DFT results

compound; symmetry; system; method; result
alpha-Ga2O3; -; point defect Ag_Ga; r2SCAN; "distance from the Ag atom to its nearest neighbour, O (charge -1) 2.08 Å; displacement of the Ag atom from the lattice site (charge -1) 0.12 Å; distance from the Ag atom to its nearest neighbour, O (charge -2) 2.13 Å; displacement of the Ag atom from the lattice site (charge -2) 0.51 Å"
anatase O2Ti; -; point defect Ag_i; HSE06; "distance from the Ag atom to its nearest neighbour, O (charge +3) 1.95 Å; distance from the Ag atom to its nearest neighbour, O (charge +2) 2.07 Å; distance from the Ag atom to its nearest neighbour, O (charge +1) 2.18 Å"
OZn; -; point defect Ag_i; DD-RSH-CAM; "distance from the Ag atom to its nearest neighbour, O (charge +2) 2.10 Å; distance from the Ag atom to its nearest neighbour, O (charge +1) 2.13 Å"
monoclinic HfO2; P21/c; interstitial Ag; HSE06; "distance from the Ag atom to its nearest neighbour, O (charge +3) 1.95 Å; distance from the Ag atom to its nearest neighbour, O (charge +2) 2.07 Å; distance from the Ag atom to its nearest neighbour, O (charge +1) 2.12 Å; distance from the Ag atom to its nearest neighbour, O (charge -1) 2.12 Å"
bixbyite In2O3; Ia-3; point defect Ag_In, 24d Wyckoff site with 6 oxygen neighbors, average site–O distance 2.19 Å; HSE06; "distance from the Ag atom to its nearest neighbour, O (charge -1) 2.12 Å; displacement of the Ag atom from the lattice site (charge -1) 0.12 Å"
quartz (O2Si); P3_221; point defect Ag_i; HSE06; "distance from the Ag atom to its nearest neighbour, O (charge +2) 2.06 Å; distance from the Ag atom to its nearest neighbour, O (charge +1) 2.23 Å; distance from the Ag atom to its nearest neighbour, Si (charge -1) 2.36 Å"
α-Al2O3; R-3c; point defect Ag_Al; DD-RSH-CAM; "distance from the Ag atom to its nearest neighbour, O (charge +2) 1.95 Å; displacement of the Ag atom from the lattice site (charge +2) 0.10 Å; distance from the Ag atom to its nearest neighbour, O (charge +1) 1.93 Å; displacement of the Ag atom from the lattice site (charge +1) 0.04 Å; distance from the Ag atom to its nearest neighbour, O (charge 0) 2.03 Å; displacement of the Ag atom from the lattice site (charge 0) 0.03 Å"
GaInO4Zn; R3m; point defect Ag_Ga; r2SCAN; "distance from the Ag atom to its nearest neighbour, O (charge 0) 1.98 Å; displacement of the Ag atom from the lattice site (charge 0) 0.02 Å; distance from the Ag atom to its nearest neighbour, O (charge -1) 2.09 Å; displacement of the Ag atom from the lattice site (charge -1) 0.04 Å"
baddeleyite (O2Zr); -; point defect Ag_Zr; HSE06; "distance from the Ag atom to its nearest neighbour, O (charge -2) 2.07 Å; displacement of the Ag atom from the lattice site (charge -2) 0.52 Å; distance from the Ag atom to its nearest neighbour, O (charge -3) 2.26 Å; displacement of the Ag atom from the lattice site (charge -3) 0.11 Å"
N2OSi2; Cmc2_1; point defect Ag_Si; HSE06; "distance from the Ag atom to its nearest neighbour, O (charge -2) 1.99 Å; displacement of the Ag atom from the lattice site (charge -2) 0.51 Å; distance from the Ag atom to its nearest neighbour, O (charge -3) 2.05 Å; displacement of the Ag atom from the lattice site (charge -3) 0.73 Å"